elemental silicon (Si), N_Si, in its lowest form at each charge / r²SCAN / diagonal component of the isotropic elastic dipole tensor, P11 = P22 = P33 (charge state +1, EF at VBM, positive for lattice expansion) -15.4 eV